Simulation summary

Formula  Symmetry  Case  Method  Result
Pt₃Cu₅  Cmmm  Cd_Cu defect (site 1 of 3), substituted fraction x = 1/20  r2SCAN meta-GGA  D(E) averaged from about 0.4 eV below to about 0.4 eV above E_F 0.603 states/eV per atom
Ta₂Sn₃S₂Se₈  P3m1  N_S defect (next to 3 Ta), substituted fraction x = 1/6  HSE03  D(E) averaged from about 0.4 eV below to about 0.4 eV above E_F 0.276 states/eV per atom
RuCu₄Al₁₀  I4/mmm  neutral Cᵢ defect, 30-atom supercell  r2SCAN meta-GGA  D(E) averaged from about 0.4 eV below to about 0.4 eV above E_F 0.273 states/eV per atom
Ti₂Rh  I4/mmm  Fe_Ti defect, substituted fraction x = 1/18  r2SCAN meta-GGA  D(E) averaged from about 0.4 eV below to about 0.4 eV above E_F 0.636 states/eV per atom; spin polarization around the Fermi energy 12.55 %; net spin magnetization integrated over the cell 3.178 μ_B; maximum spin magnetic moment on a single atom 3.116 μ_B
BaZnIn₆  P4/mmm  neutral Vac_Ba defect, 32-atom supercell  HSE12s  D(E) averaged from about 0.4 eV below to about 0.4 eV above E_F 0.282 states/eV per atom
Ni₅Sb₂  P1̄  -  DFT (PBEsol)  D(E) averaged from about 0.4 eV below to about 0.4 eV above E_F 0.746 states/eV per atom
Hf₃Ta₂NbN₆  P3m1  -  HISS  D(E) averaged from about 0.4 eV below to about 0.4 eV above E_F 0.222 states/eV per atom
HfAg₄Au₄  Cm  -  DFT (PBEsol)  D(E) averaged from about 0.4 eV below to about 0.4 eV above E_F 0.480 states/eV per atom; enthalpy of mixing ΔH_mix from the I4/mmm end members HfAu₈ and HfAg₈ -53.76 meV per atom
Mn₂Ni₃Ge  R3̄m  Al_Ge defect, substituted fraction x = 1/4  GAM  D(E) averaged from about 0.4 eV below to about 0.4 eV above E_F 0.649 states/eV per atom; spin polarization around the Fermi energy -29.85 %; net spin magnetization integrated over the cell 36.32 μ_B; maximum spin magnetic moment on a single atom 3.920 μ_B
CaVCrB₆  Imm2  -  HSE06 hybrid DFT  D(E) averaged from about 0.4 eV below to about 0.4 eV above E_F 0.272 states/eV per atom; enthalpy of mixing ΔH_mix from the Immm end members CaCr₂B₆ and CaV₂B₆ 4.390 meV per atom
LaAg2Si2  I4/mmm  Al substituting for Si, 1 in 10  SOGGA  D(E) averaged from about 0.4 eV below to about 0.4 eV above E_F 0.291 states/eV per atom
LaPdIn₄Ga₂  P4/mmm  neutral Cᵢ defect, 32-atom supercell  r²SCAN+D3(BJ)  D(E) averaged from about 0.4 eV below to about 0.4 eV above E_F 0.310 states/eV per atom
In₂Ga₂STe₃  R3m  neutral Vac_Te defect (next to 6 In), 32-atom supercell  AM05  D(E) averaged from about 0.4 eV below to about 0.4 eV above E_F 0.369 states/eV per atom
Hf4Zr4MoW3Ir4  P-43m  -  r2SCAN meta-GGA  D(E) averaged from about 0.4 eV below to about 0.4 eV above E_F 0.786 states/eV per atom; enthalpy of mixing ΔH_mix from the F4̄3m end members HfZrMoIr and HfZrWIr 0.360 meV per atom
RhCo₆Ni  P4/mmm  -  DFT (PBEsol)  D(E) averaged from about 0.4 eV below to about 0.4 eV above E_F 1.243 states/eV per atom; spin polarization around the Fermi energy -45.53 %; maximum spin magnetic moment on a single atom 1.655 μ_B
A15 V₃Ir  -  Ni_Ir defect, substituted fraction x = 1/8  HSE06 hybrid DFT  D(E) averaged from about 0.4 eV below to about 0.4 eV above E_F 0.475 states/eV per atom
CsCl-type FeSi  -  Ir_Si defect, substituted fraction x = 1/16  r²SCAN+SOC  D(E) averaged from about 0.4 eV below to about 0.4 eV above E_F 0.523 states/eV per atom
Zr₅BSn₃  P6₃/mcm  neutral Vac_Sn defect, 36-atom supercell  r2SCAN meta-GGA  D(E) averaged from about 0.4 eV below to about 0.4 eV above E_F 0.637 states/eV per atom
SrPtGa6  P4/mmm  neutral Pt-on-Ga antisite (5-fold site), 32-atom cell  DFT-LDA  D(E) averaged from about 0.4 eV below to about 0.4 eV above E_F 0.336 states/eV per atom
MoP2  Cmc21  Br substituting for P (4-fold site), 1 in 24  HISS  D(E) averaged from about 0.4 eV below to about 0.4 eV above E_F 0.114 states/eV per atom
La8PtPd5  I-4  Li substituting for Pd (site 1 of 2), 1 in 10  OFR2  D(E) averaged from about 0.4 eV below to about 0.4 eV above E_F 1.048 states/eV per atom
Ru₂Ir₃Zn  P4/mmm  -  DFT (PBEsol)  D(E) averaged from about 0.4 eV below to about 0.4 eV above E_F 0.776 states/eV per atom
LaRh₂CoB  P4/mmm  -  DFT (PBEsol)  D(E) averaged from about 0.4 eV below to about 0.4 eV above E_F 0.612 states/eV per atom; spin polarization around the Fermi energy -49.06 %; maximum spin magnetic moment on a single atom 0.693 μ_B
Ta₄AlC₃ MAX phase  -  Pd_Ta defect (6-fold site), doped with 12.5% palladium  DFT-LDA  D(E) averaged from about 0.4 eV below to about 0.4 eV above E_F 0.282 states/eV per atom